Computed values

At the DFT (r2SCAN) level, barium gadolinium niobate double perovskite (I4/m) (remark: the magnetic order is undecided) shows a maximum magnetic moment on an individual atom of 6.84 Bohr magnetons, a μ_0M of 0.53 T and an energy of the lowest non-ferromagnetic order relative to the ferromagnetic state of 0.0 meV per magnetic atom.